Q: What does r2SCAN give for RaRu2Ge2 (space group Fddd)?
A: The magnetic moment is 0.0 μB/atom.

Q: What does optB86b-vdW give for Sr2Ir (space group P-3m1)?
A: The magnetic moment is 0.0 μB/atom.

Task: estimate the r2SCAN+U result for Li24PbMn3Cl32 (space group I4/mmm) (remark: the magnetic order is undecided).
Answer: magnetic moment 0.1 μB/atom

Task: estimate the r2SCAN+rVV10 result for GdSb2 (space group Cmce).
Answer: magnetic moment 0.0 μB/atom

Q: What does r2SCAN give for InSn2Te3 (space group P-3m1)?
A: The magnetic moment is 0.0 μB/atom.

Task: estimate the r2SCAN result for CsSmGeS4 (space group P212121) (remark: 4f moments left out).
Answer: magnetic moment 0.0 μB/atom

Task: estimate the r2SCAN result for LuPdGa2 (space group Cmcm).
Answer: magnetic moment 0.0 μB/atom

Task: estimate the r2SCAN+U result for nickel tantalate (space group P42/mnm).
Answer: magnetic moment 0.0 μB/atom